Simulation summary

Q: What does r2SCAN give for AgCu₃O₂ (P2, #3)?
A: The mean distance from the Ag site to its 2 nearest neighbours is 2.146 Å.